Calculated properties

formula; symmetry; case; method; remark; result; measured
Sm(SeO4)(OH); P-1; -; r²SCAN+rVV10; -; ΔEf -1.88 eV per atom; -
Hg3(BF4)AsS; P3m1; -; r²SCAN+rVV10; -; atomic volume 18.9 Å³ per atom; -
Cu8Mo3O16(SO4); Pm; -; HSE06; -; atomic volume 13.4 Å³ per atom; -
Co2F5; C2/c; -; r²SCAN+U; -; "largest atomic magnetic moment 3.10 Bohr magnetons; magnetic polarization J 0.00 T; energy of the lowest non-ferromagnetic order relative to the ferromagnetic state -66.9 meV per magnetic atom"; -
Li17In21O40; Cm; -; r²SCAN; -; atomic volume 11.3 Å³ per atom; -
Cu7Ga8Se16; P-4; -; RPBE; −0.90 eV on another face; ΔE_H* − ΔE_OH* from RPBE -0.50 eV; -
PmAlO3; Pnma; -; r²SCAN; 4f levels left out; computed bandgap 4.79 eV; -
Ag4CdAl3; P3m1; -; r²SCAN; -; "shear elastic modulus 39 GPa; modulus of elasticity 103 GPa"; -
Mn2IrB5; P-3m1; -; a learned potential, on a structure that the potential relaxed and DFT didn't; -; "V_MLIP (MLIP-relaxed geometry, not DFT-relaxed) 8.42 Å³ per atom; ΔEf with both energy and relaxation from an ML potential instead of DFT -0.231 eV per atom; energy relative to competing phases from a machine-learning potential, on a geometry optimized with the potential but not with DFT 56 meV atom⁻¹"; -
FeNiSb6; Pn-3; -; r²SCAN; -; atomic volume 23.5 Å³ per atom; -
SrSn2TeSe2; P-3m1; -; r²SCAN+rVV10; -; net magnetic moment μ 0.00 Bohr magnetons per atom; -
RbLi5Nb6O12; P-3; -; r²SCAN; -; net magnetic moment μ 0.00 Bohr magnetons per atom; -
Mg4CdTe5; P6_3/mmc; -; HSE06+D3; -; net magnetic moment μ 0.00 Bohr magnetons per atom; -
K3Sr16Sm5As2S22; Cm; neutral S vacancy; r²SCAN+rVV10; 4f moments left out; vacancy-induced change in total magnetic moment 0.00 Bohr magnetons; -
LaScZr2S6; C2/m; -; r²SCAN; -; "D_calc 4.25 g/cm³; energy relative to competing phases 60 meV atom⁻¹; atomization energy per atom 5.78 eV per atom; density of states at the Fermi level 0.34 per eV per atom"; -
Ba8SiO6; I4/mmm; -; HSE06; -; computed bandgap 0.12 eV; -
Sc3Hg2N2; R-3m; -; r²SCAN+rVV10; -; atomic volume 15.7 Å³ per atom; -
Ag2CdSi2P4; I-4; -; r²SCAN+rVV10; -; ΔEf 0.00 eV per atom; -
ThCoAlH2; P63/mmc; -; r²SCAN; -; computed bandgap 0.00 eV; -
KAg3Zn2Cl8; P2_1/m; -; r²SCAN; -; "D_calc 3.51 g/cm³; energy relative to competing phases 11 meV atom⁻¹; atomization energy per atom 2.80 eV per atom"; -
ScZr2O2; R-3m; -; r²SCAN; -; net magnetic moment μ 0.00 Bohr magnetons per atom; -
Ga2Te3 (gallium(III) telluride); Cc; -; r²SCAN+rVV10; -; "D_calc 5.56 g/cm³; energy relative to competing phases -4 meV atom⁻¹; atomization energy per atom 3.10 eV per atom"; "Ga2Te3 (F-43m): cohesive energy 3.04 eV per atom (heats of formation); Ga2Te3 (sphalerite, F-43m): density 5.75 g/cm³"
OsSeS; P2_13; -; HSE06; -; atomic volume 16.0 Å³ per atom; -
Na4CuSc2In3ZrS12; C2/m; -; r²SCAN+rVV10; -; atomic volume 20.5 Å³ per atom; -